DFT results

Task: estimate the r²SCAN result for a Ga atom (neighbours O at 1.82, 1.84 and 1.89 Å; H at 1.64 Å; nearest metal In at 3.16 Å; 1.64 Å from the defect) at an O vacancy holding two H (charge 0; as two H on metals; the missing O was bonded to 2 In and 1 Ga; nearest metals Ga at 1.7 Å, In at 2.0 Å, In at 2.4 Å, Ga at 3.3 Å and Zn at 3.8 Å) in a-InGaZnO₄ at a low density of 4.75 g/cm³ (remark: such values missed their lab check; a learned potential made the glass).
Answer: ⁷¹Ga quadrupolar coupling constant C_Q 18.3 MHz and quadrupolar asymmetry 0.53